Computed values

Crystal  Space group  Case  Functional  Result
TiSc$_{2}$B$_{6}$  P6/mmm  -  HSE06  density of states within about 0.2 eV of the Fermi level 0.214 states/eV per atom
ordered Mo$_{0.25}$W$_{0.75}$  P2/m  -  optB88-vdW  density of states within about 0.2 eV of the Fermi level 0.510 states/eV per atom; mean Fermi velocity 7.304 10⁵ m/s
Cu$_{5}$YSb  P4/mmm  on the lattice of YPd5Sb  HSE06  density of states within about 0.2 eV of the Fermi level 0.394 states/eV per atom
NiCuNbMg  F$\bar{4}$3m  -  WC  density of states within about 0.2 eV of the Fermi level 0.469 states/eV per atom; mean Fermi velocity 2.754 10⁵ m/s
NiAlGe  F-43m  -  rev-vdW-DF2  density of states within about 0.2 eV of the Fermi level 0.355 states/eV per atom; mean Fermi velocity 8.724 10⁵ m/s
ZnZrMg  P4/nmm  +1.2% biaxial strain in the (001) plane  HSE12s  density of states within about 0.2 eV of the Fermi level 0.536 states/eV per atom; energy relative to the unstrained cell 1.793 meV/atom; mean in-plane stress, positive in tension 1.012 GPa
IrRu  P4/nmm  -  r²SCAN  density of states within about 0.2 eV of the Fermi level 0.852 states/eV per atom; mean Fermi velocity 6.667 10⁵ m/s; Drude plasma energy (mean over directions) 9.648 eV; Drude plasma energy (in the basal plane) 9.941 eV; Drude plasma energy (along c) 9.033 eV; resistivity times mean free path, ρλ (mean over directions) 4.237 10⁻¹⁶ Ω m²
VTaB$_{4}$  P6/mmm  on the lattice of ScVB4  r²SCAN  density of states within about 0.2 eV of the Fermi level 0.478 states/eV per atom
TaZrCrRu  P4mm  -  LDA  density of states within about 0.2 eV of the Fermi level 0.800 states/eV per atom; mean Fermi velocity 3.580 10⁵ m/s; spin polarisation near the Fermi level -2.96 %; largest spin moment on one atom 0.439 μB
Sc2Cu3In2  R-3m  -  optB88-vdW  density of states within about 0.2 eV of the Fermi level 0.634 states/eV per atom
Al$_{2}$Ru$_{2}$LaB  P4/mmm  -  r²SCAN  density of states within about 0.2 eV of the Fermi level 0.341 states/eV per atom; Drude plasma energy (mean over directions) 3.057 eV; Drude plasma energy (in the basal plane) 2.734 eV; Drude plasma energy (along c) 3.616 eV; resistivity times mean free path, ρλ (mean over directions) 23.95 10⁻¹⁶ Ω m²; resistivity times mean free path, ρλ (in the basal plane) 27.64 10⁻¹⁶ Ω m²
AlSc$_{3}$O  Cmmm  -  TM  density of states within about 0.2 eV of the Fermi level 0.528 states/eV per atom